one Ni adatom at the A step of Cu(111), the step with a square microfacet
functional: transition-state theory on PBEsol with r2SCAN+rVV10's prefactor
remark: the same calculation in r2SCAN+rVV10 missed its lab check on barriers; the prefactor is assumed, and may be tenfold off
rate per path of descending the step by exchange (25 °C): 4.8e+07 s⁻¹
rate per path of descending the step by exchange (100 °C): 4.1e+08 s⁻¹
rate per path of descending the step by exchange (250 °C): 4.8e+09 s⁻¹
rate per path of descending the step by exchange (400 °C): 1.9e+10 s⁻¹

Ru adatom at a close-packed Pt(100) step
functional: transition-state theory on PBEsol with r2SCAN+rVV10's prefactor
remark: the same calculation in r2SCAN+rVV10 missed its lab check on barriers; the prefactor is assumed, and may be tenfold off
rate per path of descending the step by exchange (25 °C): 11000 s⁻¹
rate per path of descending the step by exchange (100 °C): 570000 s⁻¹
rate per path of descending the step by exchange (250 °C): 4.9e+07 s⁻¹
rate per path of descending the step by exchange (400 °C): 5.8e+08 s⁻¹